* amorphous SiOCN with 11% H (modelled as Si40O40N18C10H14), reaction Si-C + HBr → Si-Br + H-C of one molecule with one Si-C bond, at one 1.86 Å bond picked as typical, with the attacked Si bonded to 2 O, 1 N and 1 C, and the leaving C to 2 H and 2 Si at angles of 109°, 110° and 112° to the bond: r2SCAN+rVV10 (remark: this method missed its lab check on reaction energies; the glass is a bond-switching model) Gibbs free energy of reaction at 25 °C with each gas at 1 bar 0.53 eV, Gibbs free energy of reaction at 400 °C with each gas at 1 bar 1.10 eV, Gibbs free energy of reaction at 900 °C with each gas at 1 bar 1.84 eV